Calculated properties

crystal	symmetry	case	method	remark	result
AsH3 adsorbed on Ru(0001)-(2×2)-O with 0.25 ML O in hcp hollows	-	molecularly adsorbed at 0.99 per nm²	r2SCAN+rVV10	not checked against measurements; at best metastable, as a reacted form is lower in r2SCAN+rVV10	adsorption energy, defined as E(adsorbate/surface) − E(surface) − E(free adsorbate) -1.64 eV
amorphous oxide with a metal composition of In:Ga:Zn = 1:3:2	-	Ga atom (bonded to 4 O; 3.38 Å from the defect) at interstitial H (charge -1; as a hydroxyl; nearest metals Ga at 2.3 Å, Zn at 2.5 Å, Ga at 2.8 Å, Zn at 2.8 Å and Ga at 2.9 Å)	HSE06 on r2SCAN geometries	such values missed their lab check; a learned potential made the glass; metals trap two of the electrons, and in HSE06 such forms are almost never as stable as charge +1	nuclear quadrupole coupling constant C_Q of ⁷¹Ga 25.6 MHz
gas-phase reaction RuCp2 + HF → RuCpF + CpH	-	-	transition-state theory on ωB97M(2)//PBE0-D3(BJ)	not checked against measurements; the saddle lies below the separated products; the barrier from the reactants' complex may be much higher	log10(k′/s⁻¹), with k′ the pseudo-first-order rate constant at 100 Pa co-reactant and 200 °C -20.7; log10(k′/s⁻¹), with k′ the pseudo-first-order rate constant at 100 Pa co-reactant and 300 °C -15.3; log10(k′/s⁻¹), with k′ the pseudo-first-order rate constant at 100 Pa co-reactant and 400 °C -11.6
a-In-Ga-O (cation ratio In:Ga = 2:1)	-	O atom (bonded to 3 In and 1 Ga; to 2 In and 1 Ga without the defect; 3.65 Å from the defect) at an O vacancy holding two H (charge 0; as two H on metals; the missing O was bonded to 4 In; nearest metals In at 2.1 Å, In at 2.2 Å, In at 2.6 Å, In at 2.6 Å and In at 3.5 Å)	r²SCAN	such values missed their lab check; a learned potential made the glass	¹⁷O quadrupole coupling constant (C_Q) -2.97 MHz; electric-field-gradient (EFG) asymmetry η 0.61
gas-phase dissociative electron attachment e⁻ + GaH2(NEtMe) → GaH(NEtMe)⁻ + H	-	-	B2GP-PLYP-D3(BJ)//ωB97X-D3(BJ)	not checked against measurements	thermochemical threshold Eth(0 K) 2.16 eV
single gas-phase pair of neutral O and Se atoms	-	lowest state found, E(AB) − E(A) − E(B)	scalar-relativistic Hartree-Fock	not checked against measurements	interatomic potential at 0.45 Å 767.1 eV; interatomic potential at 0.5 Å 563.8 eV; interatomic potential at 0.6 Å 324.9 eV; interatomic potential at 0.7 Å 197.7 eV; interatomic potential at 0.8 Å 117.9 eV; interatomic potential at 0.9 Å 67.51 eV
non-crystalline Ta2O5	-	one Ar atom, transition state with closest guest–host pair Ar···O at 2.48 Å, in one cell's bottleneck, bounded by a ring of 5 Ta plus 5 O and centred 1.35 Å from the nearest atom of the glass without the guest	r2SCAN+rVV10	a learned potential made the glass; bonds of the glass change	highest harmonic frequency of the guest (host atoms fixed) 320 cm-1; 2nd highest harmonic vibrational wavenumber of the guest in the rigid glass 290 cm-1
the gas-phase reaction BaEt2 → BaEt + Et	-	-	CCSD(T)//PBE0-D3(BJ)	not checked against measurements	BDE at 298 K 175.6 kJ/mol
bare tungsten(110)	-	HfCl4 adsorbed on a full inhibitor layer of isopropanol (bound by iPrOH → C3H7O* + ½ H2; 4.0 per nm²), less one molecule per cell,, 1.48 nm² periodic slab model	r2SCAN+rVV10	not checked against measurements	ΔE_ads for the molecularly adsorbed state (negative = stable) -0.37 eV
the gas-phase dissociative ionization e⁻ + SiH3(OCH2CF3) → SiH3⁺ + OCH2CF3 + 2 e⁻	-	-	ωB97M-V//ωB97X-D3(BJ)	not checked against measurements	thermochemical threshold Eth(0 K) 12.73 eV
amorphous Si3N4 with 4.3 NH2 and 4.3 NH per nm²	-	inhibitor layer of methanesulfonic acid (bound by MeSO3H + NH2* → CH3SO3* + NH3), 1.16 nm² cell	r2SCAN+rVV10	this method missed its lab check on layers' densities and losses; one patch of a glass that a learned potential made; the slab has a lower form	saturation coverage, until sites run out or further molecules gain over 0.8 eV less than the first 3.4 molecules per nm²
gas-phase reaction PEt3 + H2O → PEt2(OH) + C2H6	-	-	CCSD(T)//PBE0-D3(BJ)	not checked against measurements	heat of reaction at 298 K (ΔH, negative if exothermic) -35.3 kJ/mol
O vacancy decorated with NH near the interface of amorphous HfO2 on amorphous In2O3	-	1.0 Å deep in a-HfO2, measured from interface 1	HSE06	one site in one model; a metastable level; the passivant doesn't stay bonded at the defect; this method missed its lab check	thermodynamic transition level ε(+2/+1) relative to the valence band maximum of amorphous In2O3 1.45 eV
C	Fd-3m	Al on C's site, net spin 1 μB at charge 0 and 0 μB at charge -1	DD-r2SCAN	other motions may carry the capture; the carrier changes its orbital on the way; such barriers missed their lab check, and real ones can be far lower	Marcus-theory energy barrier to hole capture, initial charge -1 0.64 eV
trisilylamine adsorbed on bare rutile SnO2(110)	-	coverage 0.78 per nm², intact	r2SCAN+rVV10	at best metastable, as a reacted form is lower in r2SCAN+rVV10	E_def(surface) 0.75 eV; molecular deformation energy on adsorption 2.61 eV; adsorbate-surface interaction energy E_int at the adsorbed geometry -5.13 eV; nonlocal correlation contribution to the adsorption energy (dispersion) -0.66 eV
cleavage of the Si–N bond by aqueous F⁻ in the Si(CH2SiH3)(OH)2-NHSiH3 cluster model of SiCN	-	1 M etchant, 3 more waters treated explicitly, associative channel	PBE0-D3(BJ)/SMD//B3LYP-D4	this method missed its lab check; the change with temperature is unreliable; ωB97M-V's Si-N barriers are far below those from measured etch rates	log10 k (Eyring, per bond, k in s⁻¹, 80 °C, 1 M etchant) -0.5
gas-phase reaction Al(CH3CH(CH3)O)(CH3)2 + SiH(OSiH3)3 → AlH(CH3CH(CH3)O)(CH3) + Si(CH3)(OSiH3)3	-	second reactant: a molecular model of a hydride; surface modeled: silica	PW6B95-D3(BJ)//ωB97X-D3(BJ)	not checked against measurements	activation enthalpy ΔH‡ at 298 K for the singlet pathway from isolated reactants 72.2 kJ/mol
Ti on W's site in amorphous WSi2	-	mean over sites	RPBE on r2SCAN geometries	not checked against measurements; a learned potential made the glass; sites were chosen for an easy hop of the host's atom	dopant–vacancy pair binding energy, adjacent W vacancy, positive if attractive -0.19 eV; energy barrier for hopping into an adjacent W vacancy 1.25 eV; vacancy-mechanism activation energy referenced to W self-diffusion, ΔEm − Eb with Eb positive for attraction -0.80 eV
anatase titania	I41/amd	Ga interstitial (Ga_i), in the lowest-energy configuration along its migration path	HSE06	not checked against measurements	lowest principal value of the force dipole tensor at defect charge q = +3, Fermi level at the top of the valence band (positive when it dilates the crystal) 12.1 eV; middle principal elastic dipole moment at charge +3, Fermi level at VBM (sign convention: positive expands the crystal) 17.4 eV; largest eigenvalue of the defect force-dipole tensor at charge +3, with the Fermi level at the valence band edge (positive when the defect expands the lattice) 21.1 eV
the reaction CH3CHO* → CH3CO* + H* on Si-terminated CoSi2(111)	-	-	optB88-vdW//rev-vdW-DF2	the same calculation in rev-vdW-DF2 missed its lab check	reaction barrier measured from the adsorbed reactant 0.76 eV; ETS − E(gas-phase reactant) -0.33 eV
a-InGaZnO4 obtained at a quenching rate of 270 K ps⁻¹	-	In atom (bonded to 4 O and 1 H; to 5 O without the defect; 1.96 Å from the defect) at an O vacancy holding one H (charge +1; as H on metal; the missing O was bonded to 1 In, 1 Ga and 1 Zn; nearest metals Ga at 2.0 Å, In at 2.1 Å, Zn at 2.7 Å, In at 3.1 Å and Ga at 3.4 Å)	HSE06 on r2SCAN geometries	such values missed their lab check, which had only other elements; a learned potential made the glass; the sign means little, as η is near 1	C_Q (e²qQ/h) of ¹¹⁵In -111 MHz
silicon carbide (SiC)	F-43m	C-site P at the (111) ISF, q = +1	HSE06 on r2SCAN geometries (VASP)	not checked against measurements; uncertain by about 0.01 eV from the potential step across the fault	dopant segregation energy at the site closest to the fault plane, taken from the side of the polar fault with the lower dopant energy, negative values meaning segregation is favored 0.160 eV; minimum segregation energy over sites near the planar fault, for the side of the polar fault on which the defect has the lower energy, negative if bound to the fault -0.041 eV
germanium (Ge)	Fd-3m	90° Shockley partial dislocation with an F interstitial, Burgers vector 1/6⟨112⟩, line along ⟨110⟩, glide plane (111), core structure: glide set, with the double-period reconstruction, one defect per 16.1 Å of line	r²SCAN	this method missed its lab check in Si	defect–dislocation interaction energy at defect charge q = -1, with attraction counted as positive 0.64 eV
interstitial H at the Σ3 (112)[1-10] symmetric tilt grain boundary in CsCl-type NiAl	-	one solute atom per 0.80 nm²	PBEsol	not checked against measurements	Rice-Wang ΔW_sep per solute, no solute migration to a better surface site after cleavage (< 0 embrittling) -0.65 eV
single gas-phase pair of neutral Si and Mo atoms	-	lowest-energy state found, separate α and β spatial orbitals	scalar-relativistic r2SCAN	-	excess of α over β electrons at an interatomic distance of 0.2 Å 2; excess of α over β electrons at an interatomic distance of 0.25 Å 2; excess of α over β electrons at an interatomic distance of 0.3 Å 2; excess of α over β electrons at an interatomic distance of 0.35 Å 2; excess of α over β electrons at an interatomic distance of 0.4 Å 0.00; excess of α over β electrons at an interatomic distance of 0.45 Å 0.00
the gas-phase dissociative electron attachment e⁻ + RuO2I → RuO2⁻ + I	-	-	PBE0-D3(BJ)//ωB97X-D3(BJ)	not checked against measurements	thermochemical threshold Eth(0 K) 0.08 eV
gas-phase reaction SnCl3Br → SnCl3 + Br	-	-	a collision-limit estimate on r2SCAN-D4//PBE0-D3(BJ)	not checked against measurements	log₁₀ of the upper-bound high-pressure-limit rate coefficient in s⁻¹ at 200 °C -14.8; log₁₀ of the upper-bound high-pressure-limit rate coefficient in s⁻¹ at 300 °C -9.3; log₁₀ of the upper-bound high-pressure-limit rate coefficient in s⁻¹ at 400 °C -5.4
low quartz (silicon dioxide)	-	substitutional B on the Si site paired with substitutional Zr on the Si site (B_Si–Zr_Si), charge -1, atom: Zr with 4 O at 1.89 to 1.97 Å, part of the defect	PBEsol ΔSCF on r2SCAN geometries	such values missed their lab check, which had only other elements	ΔEB(Zr 3d) relative to Zr_Si (q = 0) -1.18 eV
the aqueous reaction H2O2 + [B(OH)4]⁻ → H2O + [B(OH)3(OOH)]⁻	-	undissociated molecules at 1 mol/L in pure water, no explicit solvent	LC-ωPBE-D3(BJ)/SMD//B3LYP-D4	checked against only a few measurements	free energy of reaction ΔGr (T = 25 °C) -10.7 kJ/mol
aluminum nitride (AlN)	P63mc	T2 (I3) stacking fault on (0001), spacing between periodic images d = 50 Å	HSE06 on r2SCAN geometries	-	calculated bandgap narrowing 0.239 eV; valence band edge shift with respect to the perfect crystal 0.045 eV; ΔEc relative to the perfect crystal (positive = higher in energy) -0.194 eV; calculated bandgap of the fault-free crystal 5.596 eV
cubic yttria	Ia-3	vacancy on the O sublattice paired with a vacancy on the O sublattice (V_O–V_O), charge +1, spin 1/2, about C2 symmetry, nucleus: O with 4 Y at 2.18 to 2.35 Å, 5.45 Å from the atom with the most spin, mean of 2 alike	DD-PBE0 on HSE06 geometries	-	isotropic ¹⁷O HFCC -6.03 MHz; axial component of the ¹⁷O hyperfine tensor, (A∥ − A_iso)/2 -0.93 MHz; oxygen-17 quadrupole coupling constant (QCC) -0.74 MHz; integrated spin magnetization in the atom's Voronoi volume 0.006 electrons
bare monoclinic HfO2(001)	-	ordered monolayer of the amine C10H6F17N (R-NH2 → RNH2*, R = 1H,1H,2H,2H-perfluorodecyl), 3.79 molecules per nm², 1 per cell	BEEF-vdW on rev-vdW-DF2 geometries	not checked against measurements	energy change per molecule on reaction of the gas with the uncoated surface (negative if energy is released) -1.99 eV